First-principles data

Crystal & Space group & Theory & Result \\
\hline
ZnCdInPN4 & Pc & r2SCAN meta-GGA & reciprocal of the direction-averaged inverse hole effective mass 1.018 m_0; ω_max(Γ) of the simulation cell 895.6 1/cm; Zn2InPN4–Cd2InPN4 mixing energy (Pmn21 endmembers as reference) 8.930 meV atom⁻¹ \\
CaMg6Sc & P-6m2 & WC & D(E) averaged from about 0.2 eV below to about 0.2 eV above EF 0.820 states/eV per atom \\